Computed values

amorphous MoO3 with 4.1 OH per nm² (a model of molybdenum's native oxide), reaction O-H* + Ru(EtCp)2 → O-Ru(EtCp)* + EtCpH (Ru(EtCp)2 = bis(ethylcyclopentadienyl)ruthenium) at a full inhibitor layer of 3-hexyne (bound by hexyne + H* → C6H11*; 2.7 per nm²), 1.46 nm² cell, gas at 10 Pa | transition-state theory on optB88-vdW//r²SCAN+rVV10 (remark: not checked against measurements; a higher saddle may lie on the way; a lower path may exist; from a constrained structure, not a true saddle; one patch of a glass that a learned potential made; with estimated vibrations) | log10 k_fwd (k_fwd in s⁻¹, adsorbed reactant) at 250 °C: -9.9
bare W(110) surface, reaction C6H6N* + H2 → aniline + H* at a full inhibitor layer of aniline (bound by aniline → C6H6N* + ½ H2; 2.7 per nm²), 1.48 nm² slab cell, gas phase at 10 Pa | transition-state theory on optB88-vdW//r²SCAN+rVV10 (remark: r2SCAN+rVV10 missed its lab check on layers' densities and losses) | Arrhenius activation energy E_a with the adsorbed state as initial state, T = 250 °C: 0.86 eV | log10 k_fwd (k_fwd in s⁻¹, adsorbed reactant) at 250 °C: 2.6 | common logarithm of the rate coefficient for the reverse process (per second) at 250 °C: 5.2 | E_a for desorption of the gaseous product (Arrhenius, 250 °C): 1.94 eV | 250 °C desorption rate constant of the gaseous product, as log10(k/s⁻¹): 0.7 | log10 of the reaction probability at 250 °C: -14.5